First-principles data

r²SCAN run on Sr2Pt3Ga4Sn (P-4m2) finished: C_abs/V of a small sphere in water (400–700 nm) = 23 μm²/μm³, C_abs/V of a small sphere in water (700–1350 nm) = 5.6 μm²/μm³